1. amorphous In-Ga-Zn-O (In:Ga:Zn = 1:1:2), metal atom (of those within 4 Å) whose 1s level changes most at an O vacancy (charge +2): r2SCAN ΔSCF (remark: not checked against measurements; a learned potential made the glass; some sites aren't minima in HSE06; most sites include a lasting rearrangement of the glass) Ga 2p binding energy shift scatter (1σ, 6 sites where the selected atom is Ga) 0.28 eV
2. amorphous indium gallium oxide with an atomic In:Ga ratio of 1:1, metal with a share of the trapped electrons at an O vacancy holding one H (charge -1; with two electrons trapped on metals): HSE06 ΔSCF on r2SCAN geometries (remark: not checked against measurements; a learned potential made the glass; some sites may ionize in a larger cell; some sites aren't minima in HSE06; some sites include a lasting rearrangement of the glass; most sites are probably less stable than at charge +1) Ga 2p binding energy shift scatter (1σ, 24 sites where the selected atom is Ga) 0.35 eV, In 3d binding energy shift scatter (1σ, 36 sites where the selected atom is In) 0.31 eV
3. amorphous In-Ga-Zn oxide (In:Ga:Zn = 1:2:1), metal with a share of the trapped electrons at interstitial H (charge -1; with two electrons trapped on metals): HSE06 ΔSCF on r2SCAN geometries (remark: not checked against measurements; a learned potential made the glass; some sites may ionize in a larger cell; most sites include a lasting rearrangement of the glass; most sites are probably less stable than at charge +1) Ga 2p binding energy shift scatter (1σ, 17 sites where the selected atom is Ga) 0.39 eV, In 3d binding energy shift scatter (1σ, 27 sites where the selected atom is In) 0.35 eV
4. amorphous Ga2O3, nearest metal to an H on metal at an O vacancy holding one H (charge +1): HSE06 ΔSCF on r2SCAN geometries (remark: not checked against measurements; a learned potential made the glass; some sites include a lasting rearrangement of the glass) Ga 2p binding energy shift scatter (1σ, 24 sites where the selected atom is Ga) 0.23 eV
5. amorphous In-Ga-Zn-O (In:Ga:Zn = 2:3:1), nearest metal to an H on metal at an O vacancy holding one H (charge +1): HSE06 ΔSCF on r2SCAN geometries (remark: not checked against measurements; a learned potential made the glass; some sites include a lasting rearrangement of the glass) Ga 2p binding energy shift scatter (1σ, 20 sites where the selected atom is Ga) 0.30 eV
6. amorphous In-Ga-Zn oxide (In:Ga:Zn = 5:1:6), nearest metal to an H on metal at an O vacancy holding one H (charge +1): HSE06 ΔSCF on r2SCAN geometries (remark: not checked against measurements; a learned potential made the glass) Ga 2p binding energy shift scatter (1σ, 6 sites where the selected atom is Ga) 0.25 eV